Computed values

compound  symmetry  case  theory  mean outward shift of the defect site's first shell of neighbours [Å]  largest shift of a host atom [Å]
pseudobrookite-type MgTi2O5  -  neutral Mg vacancy defect, supercell size: 48 atoms  PBE  0.091  0.162
ordered Sn0.1Ge0.9  Cm  neutral Ge vacancy defect (site 5 of 9), supercell size: 30 atoms  PBEsol  -0.349  0.404
Ga4AlP3As2  Cm  neutral P vacancy defect (next to 2 Al and 2 Ga), supercell size: 30 atoms  PBE  -0.162  0.416
Ti2NbTa2C5  C2/m  neutral Ti vacancy defect, supercell size: 30 atoms  PBE  0.064  0.096